Simulation summary

| Crystal | Symmetry | Theory | Remark | Bulk over shear modulus | Longitudinal sound speed [km/s] | Transverse sound speed [km/s] | Mean sound speed [km/s] | Debye temperature [K] | Minimum lattice thermal conductivity [W/(m K)] |
|---|---|---|---|---|---|---|---|---|---|
| Zr2Pt9In | P4/mmm, #123 | r2SCAN | metallic, and in good metals electrons carry most of the heat | 2.52 | 4.49 | 2.28 | 2.56 | 301 | 0.79 |